According to r²SCAN, Ti [Fd-3m] has a bulk modulus of 100 GPa. Experimentally, Ti (P63/mmc) has a bulk modulus of 108 GPa (polycrystal, 293 K).
According to rev-vdW-DF2, monoclinic Pt₂NbSe₃Te₃ [Cm] has a density of 8.260 g/cm³, a mean distance to the nearest neighbour of 2.601 Å, a lattice constant a of 19.16 Å, a lattice constant b of 3.767 Å, a lattice constant c of 6.142 Å and a β of the conventional cell of 90.22 °.
According to r²SCAN, orthorhombic ordered In₀.₅Al₃.₅NSb₃ [Pmm2] (remark: doubtful: it relaxed to a cell whose proportions differ from the given one's by over 8%) has a volume of 23.9 Å³/atom.
According to GGA-PBEsol, tetragonal RhHf [P4/mmm] (remark: without LO-TO splitting) has a highest zone-center phonon of 150 cm-1.
According to GGA-PBEsol, orthorhombic Sn₂PdCa [Cmcm] has a density of states within about 0.2 eV of the Fermi level of 0.346 states/eV per atom.
At the r²SCAN level, tetragonal GaAgPdPt [P4mm] shows an elastic constant C13 of 135.1 GPa, an elastic constant C33 of 195.1 GPa, an elastic constant C44 of 63.64 GPa, a Poisson's ratio (Hill average) of 0.355, a longitudinal speed of sound in a polycrystal of 4.177 km/s and a transverse speed of sound in a polycrystal of 1.982 km/s.
At the r²SCAN level, orthorhombic SnSrBaO₄ [Cmc2₁] shows a formation energy of -2.65 eV/atom.
At the HSE06 level, monoclinic GaLi₃H₆ [C2/m] shows a calculated band gap of 2.02 eV.
At the GGA-PBEsol level, monoclinic PdRu₂CoGe₄ [Pm] shows a density of states within about 0.2 eV of the Fermi level of 0.389 states/eV per atom, a spin polarisation near the Fermi level of -20.74 % and a largest spin moment on one atom of 0.398 μB.
According to LDA, trigonal SiSe₂ [P3̄m1] (+0.75% biaxial strain in the (0001) plane) (remark: doubtful: the gap is so narrow that the bands may be inverted) has a hole mass (harmonic mean over directions) of 0.351 m_e.
At the TPSS level, BaSrW2O8 [I-4] shows a formation energy of -2.60 eV/atom.
At the r²SCAN level, rhombohedral TiAl₂BaO₆ [R3̄] (on the lattice of BaAl2HfO6) shows an onset of strong absorption (10 per μm) of 3.769 eV, a reflectance at 589 nm of 10.68 %, a refractive index at 589 nm of 1.971, an extinction coefficient at 589 nm of 0.000, a refractive index at 193 nm of 2.222 and an extinction coefficient at 193 nm of 0.790.